DFT results

Compound & System & Functional & Remark & Hf 4f7/2 binding energy (referenced to the vacuum level of the adsorbate-free surface, calibrated to one measured line) [eV] \\
\hline
HfO₂(001) (monoclinic, hydroxylated, bridging OH at 7.6 nm⁻²) & surface Hf atom (bonded to 6 O, and to O of the adsorbate; 1.1 Å below the adsorbate-free surface's top heavy atom) beside the adsorbed product of the step O-H* + MoO2Cl2 → O-MoO2Cl* + HCl, areal coverage of 0.95 per square nanometer & HSE06 ΔSCF on r²SCAN+rVV10 geometries & its lab check passed, but had no case like this; its calibration, in a metal, may not carry over; the product may have lower forms; less sure for a transition metal in a compound & 21.25 \\